DD-PBE0 on HSE06 geometries gives Nb on Zr's site next to Sr on Zr's site in monoclinic ZrO2 (space group P21/c) (charge -2, spin 1/2, about C1 symmetry, nucleus: Zr with 7 O at 2.06 to 2.27 Å, 3.41 Å from the atom with the most spin) (remark: hardly checked against measurements for such a metal; the isotropic part lacks core polarization) an axial ⁹¹Zr hyperfine coupling b (A∥ = a + 2b) of -0.47 MHz.